First-principles data

Fe3Co4 (No. 166), Ni-on-Co substitution (Ni_{Co}) (site 2 of 2), 1 of 16 replaced by r2SCAN meta-GGA => a-axis length 4.001 Å, cell parameter along the c axis 17.17 Å, average bond length at the dopant site (14 nearest neighbors) 2.614 Å, per-atom volume change ΔV/V_0 0.025 %
LaIrCoP2 (No. 119) by r²SCAN+SOC => electronic density of states near the Fermi level (within about 0.4 eV) 0.587 states/eV per atom